DFT results

crystal & space group & system & method & remark & result \\
\hline
SrAgSF & P4/nmm & - & PBEsol & without LO-TO splitting & highest optical phonon frequency at Γ 311 cm⁻¹ \\
Zn$_{2}$SnSiO$_{6}$ & R3 & - & PBE & - & V/N 10.6 A^3/atom \\
Sc$_{5}$AlN$_{6}$ & C2/m & - & PBE & doubtful: it includes the strain energy of another functional's geometry & ΔE$_{f}$ -1.82 eV atom⁻¹ \\
GaAlNAs & P3m1 & -2.4% biaxial strain in the (0001) plane, other dimensions held & LDA & doubtful & average band velocity magnitude at E$_{F}$ 4.433 10⁵ m/s \\